| compound | system | functional | ⟨r(Al–O_carboxyl)⟩ [Å] | mean Al–O(hydroxido) bond length [Å] | average Al–OH₂ bond length [Å] | nHB donated to outer-shell waters | number of solute–outer water hydrogen bonds with the solute as acceptor |
|---|---|---|---|---|---|---|---|
| [Al(C₅H₈NO₄)(OH)(H₂O)₄]⁺ dissolved in water | octahedral, singlet, ligand bound by 1 carboxyl O, protonated at amine N; ligand, in any protonation state: L-glutamate | B3LYP-D4/C-PCM with 12 explicit outer waters | 1.938 | 1.831 | 1.929 | 7 | 6 |
| aqueous [Al(C3H7NO2)(OH)(H2O)4]²⁺ | octahedral, singlet, ligand bound by 1 carboxyl O, protonated at amine N; ligand, in any protonation state: β-alaninate | B3LYP-D4/C-PCM with 12 explicit outer waters | 1.915 | 1.829 | 1.937 | 8 | 3 |